Simulation summary

1. CN in Pnnm, orthorhombic, +1.6% (010) biaxial strain: PBEsol elastic strain energy 9.416 meV/atom, average in-plane normal stress (+ tensile, − compressive) 15.46 GPa
2. AlB5N6 in P3m1, trigonal, (0001) in-plane biaxial strain of +2.25%, no out-of-plane cell relaxation: PBEsol elastic strain energy 16.93 meV/atom, average in-plane normal stress (+ tensile, − compressive) 17.55 GPa